Simulation summary

compound & space group & system & theory & remark & result \\
\hline
intermetallic SrRhNiGa2 & I-4m2, no. 119 & - & DFT (r2SCAN) & - & formation energy from the elements -0.57 eV per atom \\
MoO2Cl2 & - & F_O defect (site 2 of 2) in a sheet, 1 in 8 & N12 & - & electron affinity χ 5.83 eV \\
La4MgCaSe3S3 & P2/m, no. 10 & - & PET-OMat-S (machine-learned potential) & - & volume 25.6 Å³ per atom \\
FePSe & P21/c & (001) surface, 10.6 Å film & TM & doubtful: it includes the strain energy of another functional's geometry & surface energy per unit area 0.89 J/m^2 \\
intermetallic Ta4Pt & I4/m, no. 87 & - & DFT-PBEsol & - & c33 308.0 GPa; c44 90.23 GPa; ν_VRH 0.340; longitudinal sound velocity vl (polycrystalline) 4.361 km s⁻¹; transverse acoustic velocity vT in polycrystalline form 2.149 km s⁻¹; elastic-constant Debye temperature TD 279.1 K \\
CaPd4Sn2 & I4/mcm & (101) surface, 8.7 Å film & DFT-PBEsol & - & DOS near EF (about ±0.2 eV) 0.444 states/eV per atom \\
intermetallic KBaBi & - & thin film exposing the (11-20) face, about 12 Å thick & DFT (r2SCAN) & - & computed band gap 0.15 eV \\
intermetallic Mg5La4Y & P4/mmm, no. 123 & (110) slab, 11.0 Å film & vdW-DF2 & doubtful: it includes the strain energy of another functional's geometry & surface energy per unit area 0.74 J/m^2 \\
Ti2Co3Ge & P63/mmc & Al substituting for Ge, 1 in 6 & DFT (r2SCAN) & - & a 4.823 angstrom; lattice parameter c 7.429 angstrom; mean dopant–neighbour distance over the 6 closest atoms 2.355 angstrom; relative change in mean atomic volume 0.134 % \\
calcium lanthanum selenide (Ca4LaSe5) & I4/mmm, no. 139 & V_Ca^× defect (site 2 of 2), 30-atom cell, from the pure elements & hybrid DFT (HSE06) & doubtful: it includes the strain energy of another functional's geometry & energy of formation 2.19 eV \\
romarchite (SnO) & - & Fe_Sn defect, 1 in 16 & DFT (r2SCAN) & - & DOS near EF (about ±0.4 eV) 0.025 states/eV per atom; spin polarisation near the Fermi level -11.95 %; total spin moment ms of the cell 4 μB; largest atomic spin magnetic moment 3.496 μB \\
intermetallic TaFe & Pm-3m, no. 221 & - & PBEsol+DMFT & - & largest persistent d-electron local moment in the paramagnet 0.887 μB; largest instantaneous d-shell magnetic moment 1.867 μB \\